DFT results

- Y₃In₃Bi₂O₁₄ (#5): r2SCAN meta-GGA formation energy -2.21 eV/atom
- RhPt2Zn (P4/mmm): rMS-RPBEl formation energy -0.28 eV/atom
- Al₃PBi₂ (#156): DFT-LDA formation energy -0.10 eV/atom
- Hg₈SeTe₇ (#111): N12 formation energy -0.15 eV/atom
- Ge₂S₃Te (#6): optB88-vdW formation energy -0.23 eV/atom
- BaLuIn₂ (#123): r2SCAN+SOC (remark: doubtful: it includes the strain energy of another functional's geometry) formation energy -0.53 eV/atom
- ScTi₂PtN (#140): rSCAN formation energy -1.47 eV/atom
- Hg₆S₅Se (#25): PET-MAD-S 1.6 (machine-learned potential) formation energy -0.23 eV/atom
- PbGe3Sn2S2Se4 (Amm2): rev-vdW-DF2 formation energy -0.40 eV/atom
- Sc₂Pd₂Zn (#71): WC (remark: doubtful: it includes the strain energy of another functional's geometry) formation energy -0.79 eV/atom
- InGa₄PBi₄ (#160): optB88-vdW (remark: doubtful: it includes the strain energy of another functional's geometry) formation energy 0.04 eV/atom
- Li₂CuP (#216): HSE06 hybrid DFT (remark: doubtful: it includes the strain energy of another functional's geometry) formation energy -0.58 eV/atom
- TiWRu6 (P4/mmm): r2SCAN meta-GGA (remark: doubtful: it includes the strain energy of another functional's geometry) formation energy -0.10 eV/atom
- Ag₅H₃F₂ (#12): PET-MAD-S 1.6 (machine-learned potential) formation energy -0.35 eV/atom
- MoFe₂GaN (#123): mBEEF formation energy -0.21 eV/atom
- CuAgSiSe₃ (#4): DFT-LDA (remark: doubtful: it includes the strain energy of another functional's geometry) formation energy -0.20 eV/atom
- Ni₃Sn (#139): DFT-LDA formation energy -0.12 eV/atom [lab value: Ni3Sn (MgCd3 type, P63/mmc): formation enthalpy -24.6 kcal/mol (298 K)]
- NbCu₂ (#71): WC formation energy 0.11 eV/atom
- L11 PtPd: SOGGA formation energy -0.04 eV/atom
- BiZnAsO (R-3m): SevenNet-0 (machine-learned potential) formation energy -0.57 eV/atom
- CuPSe (#62): AM05 formation energy -0.04 eV/atom
- GaIn₄P₂As₃ (#44): GGA-PBEsol formation energy -0.21 eV/atom
- Nb₂Ni (#69): RPA@r2SCAN formation energy -0.10 eV/atom
- TaW₂Mo₂ (#139): r2SCAN meta-GGA formation energy -0.08 eV/atom
- LaBiAl2O6 (R3): GGA-PBEsol formation energy -2.78 eV/atom
- YTaN₂ (#194): AM05 formation energy -1.54 eV/atom
- MgIn₂SnAs₄ (#121): PBEsol+D3(BJ) formation energy -0.18 eV/atom
- Y₂SbO₂ (#139): GGA-PBEsol formation energy -2.79 eV/atom
- CsSiO6I (P312): GGA-PBEsol formation energy -1.51 eV/atom
- Ca₂Cd₃ZnO₆ (#5): r2SCAN meta-GGA formation energy -1.77 eV/atom
- Cd₂OTe (#62): DFT-LDA (remark: doubtful: it includes the strain energy of another functional's geometry) formation energy -0.66 eV/atom
- Ti₂GaC (#160): GGA-PBEsol formation energy -0.81 eV/atom